Within HSE06-D3(BJ)//r²SCAN+rVV10 with a ωB97M-V cluster correction, the etch step (*O)SiF3 + ClF3(g) → *OClF2 + SiF4(g) (ClF3 breaking the last Si-O back bond; once the site has reacted with 1 HF) on (0001)-oriented α-quartz (SiO$_{2}$) with 9.7 × 10¹⁴ geminal surface hydroxyls per cm² (supercell cross-section 1.44 nm²) (remark: not checked against measurements; a better way to the gas may need less) is found to have a desorption energy of the gaseous product of 0.37 eV.